Calculated properties

When an O atom (bonded to 3 Ga; 3.17 Å from the defect) at an O vacancy holding one H (charge -1; as H on metal; the missing O was bonded to 3 Ga; nearest metals Ga at 2.0 Å, Ga at 2.2 Å, Ga at 2.2 Å, Ga at 3.4 Å and In at 3.5 Å) in amorphous In-Ga-O with In:Ga = 1:5 is calculated with HSE06 on r2SCAN geometries (remark: such values missed their lab check; a learned potential made the glass; it may ionize in a larger cell; metals trap two of the electrons, and in HSE06 such forms are almost never as stable as charge +1), the ¹⁷O quadrupole coupling C_Q (eQV_zz/h) is 5.56 MHz. When the band of the bend of OH bonded to two Zn (mixed with the twist of SiH2 bonded to two O; torsion of OH bonded to Si; the higher in wavenumber of 2 such; one mode per cell) at the reacting site after the step O-SiH3* + H2O → O-SiH2(OH)* + H2 (earlier: SiH3(NiPr2) binds at O-H and loses NiPr2 as HNiPr2) on amorphous InGaZnO4 slab bearing 6.9 OH per square nanometer of surface (cell covering 1.2 square nanometres) is calculated with r2SCAN+rVV10 (remark: such values missed their lab check in r2SCAN+rVV10; one small patch, and a learned potential made the glass; the product may have lower forms), the harmonic frequency is 796 cm-1 and the harmonic frequency with H replaced by D is 585 cm-1. We ran GGA-PBEsol on random substitution of ruthenium by magnesium in RuAl intermetallic [#221] (24% of Ru sites, equivalent to 11.8 per 100 total lattice sites) and found that its density of states at the Fermi level is 0.34 states/(eV atom). When the reaction Al(CH3CH(CH2)CH3)3(g) + 1/3 [CuI]3(g) → Cu(s) + Al(CH3CH(CH2)CH3)2I(g) + CH3C(CH2)CH3(g) + 1/2 H2(g) is calculated with rev-vdW-DF2 (remark: this method missed its lab check, putting depositions too far uphill), the ΔE_elec of reaction is -0.30 eV, the Gibbs reaction energy at 200 °C, all gases at 1 bar each is -1.25 eV, the Gibbs reaction energy at 300 °C, all gases at 1 bar each is -1.42 eV and the Gibbs reaction energy at 400 °C, all gases at 1 bar each is -1.60 eV. When the gas-phase ligand exchange TaH(CH3)3Cl + SiH4 → TaH2(CH3)3 + SiH3Cl is calculated with r2SCAN-D4//ωB97X-D3(BJ) (remark: not checked against measurements; the saddle lies below the separated products), the ΔH‡ (298 K, singlet path, vs. separated reactants) is 81.0 kJ/mol. We ran HSE on a substitutional nickel impurity at the zirconium site in baddeleyite (ZrO2) (net spin moment: 1 μB for charge +1, 2 μB for charge 0) (remark: the same atoms are lower as another defect; such energies were too low in their lab check) and found that its vertical luminescence energy for conduction-band electron capture, initial defect charge +1 is 3.37 eV. When Si–O bond cleavage in Si(OSiH3)2(OH)-OH (SiO2 cluster model) by HF with HCl in aqueous solution (3 extra explicit H2O, [preassociated etchant] = 1 M, associative alternative to the lowest-energy path found) is calculated with r2SCAN-D4/SMD//B3LYP-D4 (remark: this method missed its lab check), the Gibbs free energy barrier at 25 °C (largest rise from the reactants or any preceding minimum) is 58.0 kJ/mol. When a struck Ga lattice atom in gallium nitride GaN [#186] (wurtzite lattice, 4 N nearest neighbours, simulation cell of 192 atoms at 0 K, initial velocity at roughly 3° to [000-1] and 69° to the direction towards a bonded neighbour, along a line passing 0.2 Å from the N atom 3.2 Å in front, a single 51.4 eV recoil event) is calculated with PBEsol on r2SCAN geometries (remark: not checked against measurements), the trajectory maximum of E_pot − E_pot(perfect crystal) is 38.12 eV. When gaseous Rh(O2CH) (name: (formato)rhodium) is calculated with G0W0@ωB97X-D3(BJ)//ωB97X-D3(BJ) (remark: not checked against measurements), the negative of the energy of occupied level 7 relative to vacuum, counted from the highest, degenerate levels grouped is 11.1 eV, the negative of the energy of occupied level 8 relative to vacuum, counted from the highest, degenerate levels grouped is 11.3 eV, the negative of the energy of occupied level 9 relative to vacuum, counted from the highest, degenerate levels grouped is 11.9 eV, the negative of the energy of occupied level 10 relative to vacuum, counted from the highest, degenerate levels grouped is 14.7 eV, the negative of the energy of occupied level 11 relative to vacuum, counted from the highest, degenerate levels grouped is 15.4 eV and the negative of the energy of occupied level 12 relative to vacuum, counted from the highest, degenerate levels grouped is 16.3 eV. When the reaction CH3* + H* → CH4(g) (recombinative desorption) at facing atoms of two dimer rows (Ge-CH3 and Ge-H) on otherwise clean silicon (001)-(2×1) surface (cell cross-section 2.36 nm² parallel to the surface) is calculated with transition-state theory on rev-vdW-DF2//r2SCAN+rVV10 (remark: r2SCAN+rVV10 missed its lab check on barriers; a bare dimer is flat rather than buckled in some state; a state with two lone dangling bonds may have a lower, spin-polarized form), the log10 of the rate constant in s⁻¹ at 400 °C is -1.2, the log10 of the rate constant in s⁻¹ at 600 °C is 2.1, the log10 of the rate constant in s⁻¹ at 800 °C is 4.2 and the log10 of the rate constant in s⁻¹ at 1000 °C is 5.6. When the etch step *GaCl2 + Cl2(g) → *GaCl2-Cl + Cl (on 1 P), where Cl is shared with Ga (Cl2 splitting its Cl-Cl bond; once the site has reacted with 2 Cl2) on bare (110) surface of GaP (computational cell spanning 1.25 nm² in the surface plane) is calculated with HSE06-D3(BJ)//r2SCAN+rVV10 (remark: not checked against measurements; a barrierless path may exist; a higher saddle may lie on the way; a lower path may exist; the molecule first splits at other atoms; the saddle covers only a later part of the step), the activation energy relative to the start of the reaction path is 0.40 eV and the transition-state energy minus the sum of the isolated reactant energies is -3.08 eV. When a substitutional strontium impurity at the gallium site in beta-Ga2O3 [#12] (charge +2, spin 3/2, on the Ga site with 6 O at a mean 2.00 Å, about Cs symmetry, nucleus: O with 3 Ga at 1.92 to 2.07 Å, 5.18 Å from the atom with the most spin) is calculated with HSE (remark: a lower, rearranged state exists; a state with opposed spins is lower; the ground state is unsure), the ¹⁷O A_iso is -27.9 MHz, the ¹⁷O anisotropic hfi parameter (A∥ − a)/2 is -23.4 MHz, the ¹⁷O quadrupolar coupling constant C_Q is -3.22 MHz, the quadrupole asymmetry parameter is 0.19, the spin-up minus spin-down electron count in the atom's Voronoi cell is 0.431 electrons and the atomic s spin population ρ_s (PAW sphere) is 0.013 electrons. We ran optB88-vdW//rev-vdW-DF2 on the reaction Ru(hfac)2(CO)2(g) + Si2H6(g) → Ru(s) + 2 SiH3OC(CF3)(CHC(CF3)(O))(g) + 2 CO(g) (hfac: hexafluoroacetylacetonate) (remark: this method missed its lab check, putting depositions too far uphill) and found that its ΔE_elec of reaction is 1.39 eV, its Gibbs reaction energy at 200 °C, all gases at 1 bar each is -0.46 eV, its Gibbs reaction energy at 300 °C, all gases at 1 bar each is -0.82 eV and its Gibbs reaction energy at 400 °C, all gases at 1 bar each is -1.18 eV. We ran HSE on an interstitial hydrogen atom in alpha-CaF2 (net spin moment: 0 μB for charge +1, 1 μB for charge 0) (remark: one charge is never the lowest (negative U); one vibration describes it poorly; from an extrapolated curve; such barriers missed their lab check, and real ones can be far lower) and found that its classical electron capture barrier at charge +1 from the configuration coordinate diagram is 0.60 eV, its nonradiative electron capture barrier in the Marcus approximation, charge state +1 before capture is 0.40 eV and its Marcus hole-capture barrier, q = 0 is 0.00 eV. When the aqueous complexation of [Zn(H2O)6]²⁺ by C6H18N4 yielding [Zn(C6H18N4)(H2O)2]²⁺ + 4 H2O (ligand, in any protonation state: triethylenetetramine) is calculated with r2SCAN-D4/SMD//B3LYP-D4 with no outer waters (remark: the same calculation in ωB97M-V/SMD missed its lab check; the method's mean absolute error on like measurements is 10.1 log units), the binding constant expressed as log10 K at 25 °C is 23.7. We ran r2SCAN+rVV10 on wz-Zn0.67Mg0.33O alloyed with Se at an anion fraction of 4.17% (stress-free, one Zn32Mg16O46Se2 SQS, homogeneous ferroelectric reversal along the path through the layered-hexagonal nonpolar reference) and found that its volume per cation site at the transition state is 23.07 Å³, its (c/a)_TS is 1.287 and its calculated bandgap energy (at the transition state) is 1.6 eV. When an In atom (bonded to 4 O; 3.92 Å from the defect) at an O vacancy with one H 2.7 Å away (charge -1; as H on metal; the missing O was bonded to 1 In, 1 Ga and 1 Zn; the metals nearest to the vacant site are Ga at 1.6 Å, Zn at 1.7 Å, In at 2.3 Å, Zn at 3.2 Å and Zn at 3.7 Å) in amorphous In-Ga-Zn oxide (In:Ga:Zn = 5:1:6) is calculated with r²SCAN (remark: not checked against measurements; a learned potential made the glass; it may ionize in a larger cell; metals trap two of the electrons, and in HSE06 such forms are almost never as stable as charge +1; without the cell's charged background, about 0.2 eV higher per unit of positive charge; with the core hole its sign may differ), the initial-state contribution to the In 1s binding energy shift from the average over In atoms in the defect-free film is 0.00 eV and the initial-state indium 1s core-electron binding energy minus that of the same atom without the defect is -0.04 eV. We ran DD-r2SCAN on a vacancy of Si next to interstitial H in 4H-SiC [P63mc] (on the hexagonal site of Si, net spin 1 μB at charge 0 and 2 μB at charge -1) (remark: may be a broken-symmetry spin state; the spin is unsure; such values missed their lab check) and found that its PL FWHM (0 K, electron capture, initial charge 0) is 0.34 eV and its photoluminescence linewidth at 0 K for recombination of a valence-band hole with the defect in charge state -1 is 0.34 eV. When an O atom (neighbours Ga at 1.86 Å (which has 4 O), Ga at 1.89 Å (4 O), Ga at 2.00 Å (4 O); 2.58 Å from the defect) at an O vacancy holding one H (charge +1; as H on metal; the missing O was bonded to 2 Ga and 1 Zn; nearest metals Ga at 1.7 Å, Zn at 1.8 Å, Ga at 3.0 Å, Zn at 3.3 Å and Ga at 3.5 Å) in amorphous Ga-Zn-O with Ga:Zn = 2:1 is calculated with HSE06 on r2SCAN geometries (remark: such values missed their lab check; a learned potential made the glass), the ¹⁷O quadrupole coupling C_Q (eQV_zz/h) is 5.50 MHz and the η (EFG) is 0.12. When the reaction O(surface) + F2(g) → 2 F(surface) + 1/2 O2(g) on rearranged surface-fluorinated wz-ZnO(10-10) slab bearing F, with a further 2 F substituted for each of 1.5 O atoms per nm² (simulation cell with a 1.34 nm² cross-section parallel to the surface) is calculated with RPBE//r2SCAN+rVV10 (remark: not checked against measurements; a rebuilt layer, which a real surface needn't reach), the mean reaction energy between zero coverage and this coverage is -2.91 eV. We ran r²SCAN on polar orthorhombic (Pca21) HfO2 with Sc on 6.25% of the cation sites and compensating vacancies on 1.56% of the O sites ((001) film at +1% biaxial strain, one quasi-random Hf30Sc2O63 cell, uniform polarization reversal with the polar and spacer layers swapping roles) (remark: not checked against measurements) and found that its polarization switching barrier is 31.4 meV per formula unit, its ΔE(reversed − initial), same dopant site occupancy is 8.8 meV per formula unit and its P_sp (half the switching charge along c) is 44.9 μC/cm². We ran GGA-PBEsol on Ar segregant at the Σ3 (111)[1-10] STGB in bcc Mo (one impurity atom per 0.69 nm²) (remark: only its sign in r2SCAN was checked against measurements) and found that its Rice-Wang strengthening energy per solute atom (positive = strengthening, negative = embrittling), solute in its most stable site on either fracture surface is -6.27 eV. When surface Br-transfer reaction Al(N(CH3)2)2* + ZrBr4* → Al(N(CH3)2)2Br* + ZrBr3* on ZrAl3(110) (D023 structure, Al-terminated) is calculated with harmonic transition-state theory on rev-vdW-DF2 (remark: this method missed its lab check on barriers), the log10 of the site-normalized forward rate constant in s⁻¹ at unit coverages, 200 °C is 6.4, the log10 of the site-normalized forward rate constant in s⁻¹ at unit coverages, 300 °C is 7.5, the log10 of the site-normalized forward rate constant in s⁻¹ at unit coverages, 400 °C is 8.3 and the log10 of the reverse rate constant in s⁻¹ at 300 °C, per site at unit coverages is 10.6. When a substitutional palladium impurity at the titanium site in rutile (TiO2) (net spin moment: 1 μB for charge -1, 2 μB for charge -2) is calculated with HISS (remark: depends on the cell's size; such values missed their lab check), the Franck–Condon energy E_FC in final charge state -1, from the ground-state geometry of initial charge state -2 is 1.32 eV, the mean number of phonons emitted (Huang–Rhys factor) on relaxing in charge state -1 from the charge -2 geometry is 22, the effective vibrational energy ħΩ of the charge -1 state along the -1/-2 configuration coordinate is 57 meV, the Franck–Condon energy E_FC in final charge state -2, from the ground-state geometry of initial charge state -1 is 1.36 eV, the mean number of phonons emitted (Huang–Rhys factor) on relaxing in charge state -2 from the charge -1 geometry is 24 and the effective vibrational energy ħΩ of the charge -2 state along the -1/-2 configuration coordinate is 53 meV. We ran r²SCAN on a •N≡Ga3 dangling bond with an added F, near the interface of Si3N4 on polar-face Al0.25Ga0.75N (1.0 Å into the Al0.25Ga0.75N from its (000-1) nitrogen-face interface with Si3N4 (interface 2)) (remark: one site in one model; the site was built around H, so may be tight; a lower structure may be missing; a nearby site is lower; a lower state of another sort isn't counted; not checked against measurements) and found that its F passivation (binding) energy vs. interstitial F at 6.0 Å depth in Al0.25Ga0.75N, E_F − E_VBM = 0 in Al0.25Ga0.75N, positive if bound is 1.98 eV. We ran HSE on a pair made of a substitutional oxygen impurity at the nitrogen site and a vacant boron site in BN [#216] (charge +1, spin 3/2, about C3v symmetry, nucleus: B with 4 N at 1.53 to 1.57 Å, 1.53 Å from the atom with the most spin, mean of 6 alike) (remark: a state with opposed spins is lower; not HSE06's ground state) and found that its boron-11 quadrupole coupling constant (QCC) is 0.25 MHz, its quadrupole asymmetry parameter is 0.56, its spin-up minus spin-down electron count in the atom's Voronoi cell is -0.006 electrons, its atomic s spin population ρ_s (PAW sphere) is -0.005 electrons and its p-orbital spin population in the atom's PAW sphere is -0.014 electrons. When an O atom (bonded to 2 In, 1 Ga and 1 Zn; 2.84 Å from the defect) at an O vacancy with one H 3.5 Å away (charge -1; as H on metal; the missing O was bonded to 2 In and 1 Zn; the metals nearest to the vacant site are In at 1.6 Å, Zn at 1.7 Å, Zn at 1.8 Å, In at 3.6 Å and Zn at 4.0 Å) in amorphous oxide with a metal composition of In:Ga:Zn = 2:1:2 is calculated with LAK on r2SCAN geometries (remark: such values missed their lab check; a learned potential made the glass; metals trap two of the electrons, and in HSE06 such forms are almost never as stable as charge +1; the sign means little, as η is near 1), the ¹⁷O quadrupole coupling C_Q (eQV_zz/h) is 1.93 MHz. We ran rev-vdW-DF2 + harmonic transition-state theory on indiffusion of atomic nitrogen at the aluminum/rhodium-terminated RhAl(110) surface (1.3 N atoms per nm², from the lowest-energy adsorption site to the lowest-energy subsurface site at depth ≤ 2.15 Å) (remark: not checked against measurements) and found that its rate constant at 200 °C expressed as log₁₀(k/s⁻¹) is -5.6, its rate constant at 300 °C expressed as log₁₀(k/s⁻¹) is -2.5 and its rate constant at 400 °C expressed as log₁₀(k/s⁻¹) is -0.2. We ran r²SCAN on Si-site Se impurity at the 90-degree Shockley partial dislocation in Si [#227] (Burgers vector 1/6⟨112⟩, line along ⟨110⟩, glide plane (111), core structure: glide set, with the double-period reconstruction, one defect per 15.4 Å of line) and found that its shortest bond length of Se at the dislocation core in the 0 charge state is 2.34 Å, its Loewdin partial charge of the selenium atom at the dislocation core, for overall defect charge 0 is -0.09 e, its distance of the lowest-energy site from the dislocation core centre, charge state 0 is 0.6 Å and its Voronoi excess volume, before segregation, of its most favourable core site at charge 0 is 0.8 %. We ran rev-vdW-DF2 on the band of the antisymmetric C-H stretch of CH3 bonded to N (the 2nd highest in wavenumber of 3 such; 8 modes per cell) at the reacting site after the step Hf(NMe2)4 → Hf(NMe2)3* + NMe2* on bare Ir(111) (1.0 nm² cell) (remark: not checked against measurements; the product may have lower forms) and found that its IR band intensity per simulation cell (electric field along the surface normal) is 36 km/mol. When SiH2Cl2(ads) on Si-terminated t-WSi2(112) (Br precoverage = 6.4 nm⁻²) (1.24 nm² of surface per periodic cell) is calculated with RPBE//rev-vdW-DF2 (remark: the same calculation in rev-vdW-DF2 missed its lab check on clean surfaces; the surface itself rearranges; an adsorbed state may be short-lived; the layer has a lower arrangement that the search missed), the adsorption energy E_ads (negative = bound) is 0.26 eV and the change in E_ads with respect to the pristine surface (positive = less strongly bound) is 0.08 eV. When a single Ta atom adsorbed at the B step edge (triangular microfacet) of Pt(111) is calculated with transition-state theory on RPBE with PBEsol's prefactor (remark: the same calculation in r2SCAN+rVV10 missed its lab check on barriers; the adatom is metastable, as it's lower once it enters or rearranges the surface), the jump rate per path parallel to the step at its foot, 25 °C is 43000 s⁻¹, the jump rate per path parallel to the step at its foot, 100 °C is 1.5e+06 s⁻¹, the jump rate per path parallel to the step at its foot, 250 °C is 8.7e+07 s⁻¹ and the jump rate per path parallel to the step at its foot, 400 °C is 8.3e+08 s⁻¹.